DFT results

r2SCAN+rVV10 predicts that Sn3GeTe4 (P4/mmm) has an elastic constant (C11) of 92.0 GPa, an elastic constant (C12) of 51.2 GPa, an elastic constant (C13) of 1.2 GPa, an elastic constant (C33) of 143 GPa, an elastic constant (C44) of 19.7 GPa and an elastic constant (C66) of 70.1 GPa.